DFT results

When the vacancy left by removing a top Fe atom (originally bonded to 5 F) and 3 F on FeF3(01-12) at its fivefold site (1.33 nm² cell) is calculated with RPBE//r2SCAN+rVV10 (remark: not checked against measurements), the change in energy once the other metal atoms can change sites is -0.06 eV.